RbIrWO6 (Imma)
functional: r2SCAN
formation energy: -1.72 eV/atom

V₃Ga (vanadium-gallium) (P4/mmm, #123)
functional: r2SCAN
permittivity at 633 nm (ε1): 3.1
permittivity at 633 nm (ε2): 29

MgMnVP₂O₈F₂ (P1, #1)
functional: r2SCAN+U
quadrupole coupling size (Mn): 22.1 MHz
highest NQR line (Mn): 5.89 MHz
field gradient Vzz (V): -8.05 ×10²¹ V/m²
field gradient's asymmetry (V): 0.26
quadrupole coupling size (V): 10.1 MHz
highest NQR line (V): 2.15 MHz

Sn₂Ga₂In (I4/mmm, #139)
functional: r2SCAN
states at the Fermi level per eV per atom of its element (In 5s): 0.10
states at the Fermi level per eV per atom of its element (In 5p): 0.28
states at the Fermi level per eV per atom of its element (Ga 4s): 0.066
states at the Fermi level per eV per atom of its element (Ga 4p): 0.19
states at the Fermi level per eV per atom of its element (Sn 5s): 0.078
states at the Fermi level per eV per atom of its element (Sn 5p): 0.29